Calculated properties

Within r2SCAN, MnRuP in Pnma is found to have a number of electrons in occupied 3d states per Mn atom of 5.5, a manganese 3d band centre (filled states only, Fermi level at zero) of -3.21 eV, a number of electrons in occupied 4d states per Ru atom of 7.4, a ruthenium 4d band centre (filled states only, Fermi level at zero) of -3.27 eV, a number of electrons in occupied 3p states per P atom of 3.6 and a phosphorus 3p band centre (filled states only, Fermi level at zero) of -5.54 eV.
Within r2SCAN+rVV10, C16H24Cl6N2Pt in P-1 is found to have a number of electrons in occupied 2p states per C atom of 2.8, a band center ε_2p − E_VBM of occupied C states of -4.43 eV, a number of electrons in occupied 3p states per Cl atom of 5.4 and a band center ε_3p − E_VBM of occupied Cl states of -1.49 eV.